DFT results

Q: What does GFN1-xTB (tight binding) give for ZrSi₄C₅ in R3m, No. 160?
A: The hole eff. mass (directional harmonic avg.) is 1.310 mₑ.

Task: estimate the rev-vdW-DF2 result for MoSn₂Te₆ in C2/m, No. 12.
Answer: heat of formation -0.09 eV per atom

Task: estimate the PET-MAD-S 1.6 (machine-learned potential) result for Pb₂AsPS₆ in C2/m, No. 12 (remark: without LO-TO splitting).
Answer: maximum zone-center phonon frequency (no LO-TO splitting) 281 cm⁻¹

Task: estimate the GGA-PBE result for t-ZrO₂ (+3% biaxial strain in the (001) plane, other dimensions held).
Answer: ⟨d_NN⟩ 2.106 Å, minimum first-shell coordination distance d_min of Zr 2.106 Å and maximum distance from Zr to its first-shell neighbors 2.106 Å

Q: What does MACE-MPA-0+D3(BJ) (machine-learned potential) give for La₂YCu₃O₆ in C2/m, No. 12?
A: The lowest zone-center optical phonon frequency (negative if imaginary) is 44.65 cm⁻¹.

Task: estimate the LDA result for Ge₂SiC₃ in P3m1, No. 156.
Answer: average volume per atom 11.5 Å^3/atom

Task: estimate the GGA-PBEsol result for NbSiC₂ in P3m1, No. 156.
Answer: heat of formation 0.03 eV per atom

Task: estimate the GGA-PBE result for Mg₂ScV in Pmmm, No. 47 (spins alternating (100) planes).
Answer: average DOS within approximately ±0.4 eV of the Fermi level 0.887 states/eV per atom, largest atomic spin magnetic moment 2.506 μ_B and ΔE with respect to the FM-initialized state -90.67 meV per V atom